DFT results

Mo3 Se2 Te6 Ti1 (P3m1), under biaxial strain of -0.5% in the (0001) plane by r²SCAN+rVV10 → N(E) within ~0.4 eV of E<sub>F</sub> 0.245 states/eV per atom, energy relative to the unstrained structure 0.739 meV/atom, average in-plane stress (tensile positive) -0.801 GPa
PbSn4HgSe6 (P2/m), +1% biaxial strain in the (010) plane by r²SCAN → N(E) within ~0.4 eV of E<sub>F</sub> 0.215 states/eV per atom, energy relative to the unstrained structure 1.194 meV/atom, average in-plane stress (tensile positive) 0.687 GPa
ordered GaAs<sub>0.375</sub>Sb<sub>0.625</sub> (R3m), at the lattice parameters of In<sub>8</sub>As<sub>3</sub>Sb<sub>5</sub> by PBEsol → N(E) within ~0.4 eV of E<sub>F</sub> 0.117 states/eV per atom
Mn7Al2O6 (C2/m) by r²SCAN+rVV10 → N(E) within ~0.4 eV of E<sub>F</sub> 0.403 states/eV per atom, degree of spin polarisation around E<sub>F</sub> 29.37 %, max. atomic spin moment m<sub>s</sub> 3.860 μ_B
Al7 Co1 Cu4 (Cmm2) by SG4 → N(E) within ~0.4 eV of E<sub>F</sub> 0.404 states/eV per atom
Ta4FeP (P4/mcc) by SCAN → N(E) within ~0.4 eV of E<sub>F</sub> 0.749 states/eV per atom
Cr3 Mn1 Se8 (R-3m), under biaxial strain of -3% in the (0001) plane by rev-vdW-DF2 → N(E) within ~0.4 eV of E<sub>F</sub> 0.604 states/eV per atom, degree of spin polarisation around E<sub>F</sub> 58.58 %, max. atomic spin moment m<sub>s</sub> 2.864 μ_B, energy relative to the unstrained structure 11.44 meV/atom, average in-plane stress (tensile positive) -3.063 GPa
Co1 Ga1 Ge1 (Pnma), under biaxial strain of -2.25% in the (001) plane by BEEF-vdW → N(E) within ~0.4 eV of E<sub>F</sub> 0.632 states/eV per atom, energy relative to the unstrained structure 7.636 meV/atom, average in-plane stress (tensile positive) -3.556 GPa
Ca2V3O8 (C2/m), +1.5% biaxial strain in the (001) plane, other dimensions held by PBEsol → N(E) within ~0.4 eV of E<sub>F</sub> 0.499 states/eV per atom, degree of spin polarisation around E<sub>F</sub> 73.09 %, max. atomic spin moment m<sub>s</sub> 0.837 μ_B, energy relative to the unstrained structure 6.041 meV/atom, average in-plane stress (tensile positive) 3.598 GPa
Hf1 Pd9 Si2 (P4/mmm) by LDA → N(E) within ~0.4 eV of E<sub>F</sub> 0.371 states/eV per atom
Ge1 Mo1 Ti1 (Pnma), -1% [010] uniaxial strain by TASK → N(E) within ~0.4 eV of E<sub>F</sub> 0.470 states/eV per atom
As1 In3 N1 Sb1 (Cm), Cm ordering, 33% unlike pairs by LDA → N(E) within ~0.4 eV of E<sub>F</sub> 0.192 states/eV per atom